At the DFT-LDA level, the point defect Te_Cl in TlCl (thallium(I) chloride) (space group Cmcm, #63) (1 in every 12 substituted) shows a net spin moment of the cell of 1 μB and a largest spin moment on one atom of 0.572 μB.
According to r²SCAN, the neutral point defect H_i in Si2N2O (disilicon dinitride oxide) (space group Cmc21, #36) (40 atoms per supercell) has a net spin moment of the cell of 1 μB and a largest spin moment on one atom of 0.725 μB.
At the GGA-PBE level, the point defect Mn_Zn in ordered Mg0.5Zn0.5O (space group R3m, #160) (1 in every 7 substituted) shows a net spin moment of the cell of 5.001 μB and a largest spin moment on one atom of 4.315 μB.
According to PBE+D3(BJ), Cd substituting for Ga (next to 1 Ga and 3 S) in Ga2SeS (space group P-6m2) (1 in 16) (remark: doubtful) has a net spin moment of the cell of 0.190 μB and a largest spin moment on one atom of 0.016 μB.
At the PBE+D3 level, the point defect Ge_Al (site 3 of 4) in ordered AlSe0.75S0.25 (space group P3m1, #156) (1 in every 16 substituted) (remark: doubtful) shows a net spin moment of the cell of 0.100 μB and a largest spin moment on one atom of 0.015 μB.
According to B3LYP, the point defect Sc_Zr in ZrSiC2 (space group P63mc, #186) (+1% biaxial strain in the (0001) plane (indexed on the ordered cell), 12.5% Sc doping) (remark: doubtful) has a net spin moment of the cell of 1 μB.
At the AM05 level, a neutral Se vacancy in Sc2MnSe4 (space group Fd-3m) (28-atom cell) (remark: doubtful: the moment doesn't fit the electron count, so bands are partly filled on this k-mesh) shows a net spin moment of the cell of 18.14 μB and a largest spin moment on one atom of 4.335 μB.
According to GGA-PBE, Al substituting for Sn in ZnSnO3 (space group P-1) (1 in 6) has a net spin moment of the cell of 1 μB and a largest spin moment on one atom of 0.284 μB.
At the GGA-PBE level, the neutral point defect Vac_Ba in Ba2ZrSnO6 (space group P4/mmm, #123) (30 atoms per supercell) (remark: doubtful: the moment doesn't fit the electron count, so bands are partly filled on this k-mesh) shows a net spin moment of the cell of 1.21 μB and a largest spin moment on one atom of 0.112 μB.
At the HSE level, the neutral point defect Vac_O (site 2 of 3) in Mn5O8 (space group C2/m, #12) (26 atoms per supercell) shows a net spin moment of the cell of 0.000 μB and a largest spin moment on one atom of 3.923 μB.
According to GGA-PBE, a neutral H interstitial in Ag3CuI4 (space group P-43m) (32-atom cell) (remark: doubtful: the moment doesn't fit the electron count, so bands are partly filled on this k-mesh) has a net spin moment of the cell of 0.838 μB and a largest spin moment on one atom of 0.101 μB.
According to GGA-PBEsol, a neutral Mg vacancy in MgZnF4 (space group Cmmm) (under -2% of biaxial strain in the (001) plane ({001} on the underlying tetragonal axes), 24-atom cell) (remark: doubtful) has a net spin moment of the cell of 2 μB.
At the GGA-PBE level, the point defect Ag_Mg (site 2 of 2) in Mg4GeSiO8 (space group P3m1, #156) (x_Ag = 12.5%) shows a net spin moment of the cell of 1 μB and a largest spin moment on one atom of 0.455 μB.
According to GGA-PBE, Mg substituting for Ga in β-GaAlO3 (space group C2/m) (25% Mg) has a net spin moment of the cell of 1 μB and a largest spin moment on one atom of 0.158 μB.
At the GGA-PBEsol level, the point defect Mn_Al (site 1 of 3) in ordered Ga0.625Al0.375N (space group P3m1, #156) (x_Mn = 11.1%) shows a net spin moment of the cell of 3.995 μB and a largest spin moment on one atom of 3.406 μB.
According to GGA-PBEsol, Sb substituting for Si (site 2 of 2) in HfZrSi2O8 (space group I-4m2) (25% Sb) (remark: doubtful) has a net spin moment of the cell of 0.500 μB and a largest spin moment on one atom of 0.119 μB.